Q: What does RPBE//rev-vdW-DF2 give for the reaction Co(acac)* + H* → Co* + Hacac* on Co/Si-terminated CoSi2(110) (Hacac: acetylacetone (enol), acac: acetylacetonate) (remark: the saddle is only one stage's, and another may be higher; DFT didn't follow the whole path)?
A: The activation barrier from reactants adsorbed at infinite separation is 1.42 eV.

Task: estimate the RPBE result for Cu substituting for Al at the coincidence interface of IrAl(110) with O-terminated α-quartz SiO2(0001) (one solute atom per 1.27 nm², matched at 10:6 surface cells, rotated by 0°, SiO2 strained by 1.4% and -0.6%) (remark: not checked against measurements; an idealized interface, with no sites tried inside the SiO2; the partner has distorted).
Answer: energy of the solute at its most stable segregation site minus that on a substitutional site in bulk IrAl 0.66 eV

Task: estimate the r²SCAN+rVV10 + harmonic transition-state theory on rescaled rev-vdW-DF2 geometries and vibrations result for diffusion of subsurface N toward the stepped Ru(10-15) surface (the most weakly bound atom of an adsorbed layer of 4.9 N atoms/nm² (5 per cell), with the others left on the surface, from its most stable site up to 2.15 Å deep to that on the surface) (remark: not checked against measurements; a lower route may have been missed).
Answer: base-10 logarithm of the rate constant in s⁻¹ at 200 °C 8.5, base-10 logarithm of the rate constant in s⁻¹ at 300 °C 9.3 and base-10 logarithm of the rate constant in s⁻¹ at 400 °C 9.9

Task: estimate the r²SCAN with a full core hole result for an O atom (neighbours Zn at 1.95 Å (which has 4 O), Zn at 1.98 Å (4 O), In at 2.13 Å (5 O), In at 2.28 Å (5 O); 2.48 Å from the defect) at an O vacancy (charge 0; the missing O was bonded to 2 In and 2 Zn; nearest metals Zn at 1.7 Å, In at 1.9 Å, In at 2.3 Å, Zn at 2.3 Å and Zn at 2.9 Å) in amorphous In-Zn oxide (In:Zn = 1:5) (remark: such values missed their lab check; a learned potential made the glass; it may ionize in a larger cell).
Answer: O K-edge onset energy relative to that of the same atom in the defect-free cell -0.15 eV and defect-induced shift of the same atom's O K-edge absorption centroid -0.21 eV

Q: What does HSE06+D3(BJ) give for an O vacancy near the interface of amorphous SiO2 on monolayer MoS2 (3.2 Å into the amorphous SiO2 from interface 2, at a site bonded to 2 Si) (remark: one site in one model; one charge is only metastable; not converged with the cell's size; this method missed its lab check)?
A: The CTL (+2/+1) referenced to the VBM of single-layer MoS2 is -0.15 eV, the (+2/+1) transition level below the conduction band minimum of monolayer MoS2 is 2.27 eV, the E(+2/+1) − E_V, with E_V of amorphous SiO2 is 2.61 eV, the depth of the (+2/+1) defect level below the conduction band edge of amorphous SiO2 is 4.86 eV, the CTL (+2/0) referenced to the VBM of single-layer MoS2 is -0.58 eV and the (+2/0) transition level below the conduction band minimum of monolayer MoS2 is 2.70 eV.

Q: What does HSE06 on r²SCAN geometries give for an O atom (bonded to 3 Ga; 2.69 Å from the defect) at an O vacancy (charge +2; the missing O was bonded to 2 In and 1 Ga; nearest metals In at 2.1 Å, Ga at 2.2 Å, In at 2.5 Å, In at 2.9 Å and In at 3.1 Å) in a-In-Ga-O (cation ratio In:Ga = 1:2) (remark: such values missed their lab check; a learned potential made the glass; includes a lasting rearrangement of the glass)?
A: The nuclear quadrupole coupling constant C_Q of ¹⁷O is 5.50 MHz.

Q: What does HSE06 give for V_Ga + H near the Si3N4/Al0.25Ga0.75N interface (polar faces) (3.2 Å into the Al0.25Ga0.75N from interface 1, the metal face, (0001), of Al0.25Ga0.75N against Si3N4) (remark: one site in one model; the defect moves or rebonds away from this site)?
A: The total spin moment in charge state +3 is 1 μB, the distance from the H atom to its nearest bonded neighbor, N, in the +3 charge state is 1.020 Å, the atomic charge of H in the intrinsic atomic orbital basis, charge state +3 is 0.29 e and the largest atomic Hirshfeld spin population, on Ga, charge state +3 is 0.18 μB.

Q: What does r²SCAN+rVV10 give for Be+Hf co-substituted GaN in the zinc blende structure (cation site fractions: Be 25%, Hf 25%) (stress-free, one quasi-random Ga24Be12Hf12N48 cell)?
A: The effective coordination number around N is 3.8 and the average first-shell bond length of N is 1.932 Å.

Q: What does r2SCAN give for an O atom (bonded to 3 In and 1 Ga; to 2 In and 1 Ga without the defect; 2.41 Å from the defect) at an O vacancy (charge +2; the missing O was bonded to 2 In and 2 Ga; nearest metals In at 1.8 Å, Ga at 2.1 Å, In at 2.2 Å, Ga at 2.6 Å and Ga at 3.4 Å) in a-In-Ga-O (cation ratio In:Ga = 2:1) (remark: not checked against measurements; a learned potential made the glass; includes a lasting rearrangement of the glass; without the cell's charged background, about 0.2 eV higher per unit of positive charge; with the core hole its sign may differ)?
A: The O 1s binding energy shift in the initial-state approximation, relative to the O mean in the pristine film is 0.16 eV and the initial-state ΔBE(O 1s) vs. the same atom without the defect is 0.36 eV.

Q: What does PBEsol ΔSCF on r²SCAN+rVV10 geometries give for a surface Ga atom (bonded to 3 O, and to N of the adsorbate; 1.3 Å below the adsorbate-free surface's top heavy atom) beside the adsorbed product of the step O-Sn(NMe2)3* + H2O → O-Sn(NMe2)2(OH)* + HNMe2 (earlier: Sn(NMe2)4 binds at O-H and loses NMe2 as HNMe2) on amorphous InGaZnO4 with 6.9 OH per nm² (coverage 0.86 per nm²) (remark: its lab check passed, but had no case like this; one small patch, and a learned potential made the glass; the surface is metastable, as it has a lower form; the product may have lower forms)?
A: The gallium 2p3/2 core-electron binding energy shift (ΔCEBE) from the same level in the substrate is 0.36 eV.

Q: What does LAK ΔSCF on r²SCAN geometries give for a Ga atom (neighbours O at 1.84, 1.85, 1.90 and 2.28 Å; H at 1.59 Å; nearest metal Ga at 2.99 Å; 1.59 Å from the defect) at an O vacancy holding one H (charge +1; as H on metal; the missing O was bonded to 3 Ga; nearest metals Ga at 1.8 Å, Ga at 2.0 Å, Ga at 2.1 Å, Ga at 3.1 Å and Ga at 3.6 Å) in a-In-Ga-O (cation ratio In:Ga = 1:5) (remark: not checked against measurements; a learned potential made the glass; without the cell's charged background, about 0.2 eV higher per unit of positive charge)?
A: The Ga 2p XPS binding energy shift vs. the mean over Ga atoms in the defect-free film is -0.43 eV.

Q: What does RPBE//rev-vdW-DF2 give for the reaction Ir(MeCp)(chd)* → Ir(MeCp)* + chd* on Ir(111) precovered with 3.7 NH per nm² (1.61 nm² cell, chd: 1,3-cyclohexadiene) (remark: the layer has a lower arrangement that the search missed; the search may have missed a lower arrangement of the layer; the path may rise further; only an estimate, as no saddle converged)?
A: The apparent activation barrier, referenced to the gas-phase reactant is 1.68 eV.